First-principles data

Calculations on heavily oxygen-doped AlSb (F-43m, 1.1×10²¹ dopant atoms/cm³ on 6.25% of the antimony sites) (q = 0 dopants in a periodic supercell, undoped-host r2SCAN+rVV10 lattice parameters, 3m site symmetry, scalar-relativistic) with r2SCAN (remark: not checked against measurements) yield a dopant scattering potential for electrons (rms matrix element times cell volume, between states 1.02 Å⁻¹ apart and 0.02 eV from the band edge) of 110 eV Å³.
With r2SCAN, we obtain for the R3m phase of InGaZnO4 with tungsten impurities occupying 4% of the zinc lattice sites (4.9×10²⁰ per cm³) (layered host with Ga and Zn in separate planes, neutral periodic dopants, undoped r2SCAN lattice kept, Wyckoff site symmetry 3m, no SOC) (remark: not checked against measurements) a dopant scattering potential for electrons (rms matrix element times cell volume, between states 0.50 Å⁻¹ apart and 0.80 eV from the band edge) of 68 eV Å³.
With r2SCAN, we obtain for rutile GeO2 (P42/mnm) with Ti on 6.25% of the Ge sites (2.2×10²¹ cm⁻³) (periodic array of neutral dopants, at the undoped r2SCAN lattice, no spin-orbit coupling) (remark: not checked against measurements) a dopant scattering potential for electrons (rms matrix element times cell volume, between states 0.90 Å⁻¹ apart and 1.89 eV from the band edge) of 40 eV Å³.
With r2SCAN, we obtain for MgZnO2 (Pmc21) with 12.5% of the Mg sites occupied by In (2.6×10²¹ cm⁻³) (chemically ordered alloy, periodic neutral impurities, r2SCAN lattice of the undoped host, spin-orbit coupling neglected) (remark: not checked against measurements) a dopant scattering potential for electrons (rms matrix element times cell volume, between states 0.96 Å⁻¹ apart and 1.88 eV from the band edge) of 140 eV Å³.
With LAK on r²SCAN+rVV10 geometries, we obtain for substitutionally doped 2H-MoSe2 (P63/mmc, Te on Se, site fraction 6.25%, N_Te = 2.0×10²¹ cm⁻³) (bulk layered structure, periodically repeated neutral impurities, r2SCAN+rVV10 lattice of the pure host, spin-orbit coupling not included) (remark: not checked against measurements) a dopant scattering potential for electrons (rms matrix element times cell volume, between states 1.10 Å⁻¹ apart and 0.03 eV from the band edge) of 11 eV Å³.
Calculations on Si-substituted GaAlAs2 (P-4m2, 12.5% of the Ga sublattice, dopant concentration 1.4×10²¹ cm⁻³) (chemically ordered alloy, periodic neutral impurities, r2SCAN lattice of the undoped host, spin-orbit coupling neglected) with TASK on r²SCAN geometries (remark: not checked against measurements) yield a dopant scattering potential for electrons (rms matrix element times cell volume, between states 1.11 Å⁻¹ apart and 0.00 eV from the band edge) of 67 eV Å³.
With r2SCAN, we obtain for Ta-doped anatase TiO2 (I41/amd) with 6.25% of the Ti sites substituted (1.8×10²¹ cm⁻³) (periodic dopants in the neutral charge state, lattice vectors of the r2SCAN-relaxed undoped host, spin-orbit effects omitted) (remark: not checked against measurements) a dopant scattering potential for electrons (rms matrix element times cell volume, between states 0.66 Å⁻¹ apart and 0.12 eV from the band edge) of 2 eV Å³.
With r2SCAN, we obtain for MgZnO2 (Pmc21) with 6.25% of the Mg sites occupied by In (1.3×10²¹ cm⁻³) (chemically ordered alloy, periodic neutral impurities, r2SCAN lattice of the undoped host, spin-orbit coupling neglected) (remark: not checked against measurements) a dopant scattering potential for electrons (rms matrix element times cell volume, between states 0.74 Å⁻¹ apart and 1.26 eV from the band edge) of 190 eV Å³.
With LAK on r²SCAN geometries, we obtain for ZnO (P63mc) with Br on 1.39% of the O sites (5.9×10²⁰ cm⁻³) (periodic array of neutral dopants, at the undoped r2SCAN lattice, no spin-orbit coupling) (remark: not checked against measurements) a dopant scattering potential for electrons (rms matrix element times cell volume, between states 0.40 Å⁻¹ apart and 0.54 eV from the band edge) of 67 eV Å³.
Calculations on wurtzite-phase CdS (P6_3mc) with an In concentration of 2.8×10²⁰ cm⁻³ (1.39% of the Cd sites) (ordered doping with neutral centers, lattice parameters constrained to undoped r2SCAN+rVV10 values, excluding spin-orbit coupling) with TASK on r²SCAN geometries (remark: not checked against measurements) yield a dopant scattering potential for electrons (rms matrix element times cell volume, between states 0.31 Å⁻¹ apart and 0.46 eV from the band edge) of 320 eV Å³.
Calculations on BAs (space group F-43m) doped with 5.7×10²⁰ cm⁻³ C occupying 1.56% of the B sublattice (periodic dopants in the neutral charge state, lattice vectors of the r2SCAN-relaxed undoped host, spin-orbit effects omitted) with HSE06 on r²SCAN geometries (remark: not checked against measurements) yield a dopant scattering potential for electrons (rms matrix element times cell volume, between states 0.66 Å⁻¹ apart and 0.01 eV from the band edge) of 90 eV Å³.
With r2SCAN, we obtain for InGaZnO4 (R3m) with B on 11.1% of the Ga sites (1.4×10²¹ cm⁻³) (crystal with Ga and Zn in separate layers, periodic array of neutral dopants, at the undoped r2SCAN lattice, site symmetry m, no spin-orbit coupling) (remark: not checked against measurements; another form is close in energy, and other methods may prefer it) a dopant scattering potential for electrons (rms matrix element times cell volume, between states 0.73 Å⁻¹ apart and 1.51 eV from the band edge) of 48 eV Å³.